{"compound": "orthorhombic LiSc2Te3", "space_group": "Immm, orthorhombic", "method": "r²SCAN+rVV10", "average Bader volume of Li [Å3]": 4.0, "average Bader volume of Sc [Å3]": 12.2, "average Bader volume of Te [Å3]": 40.9}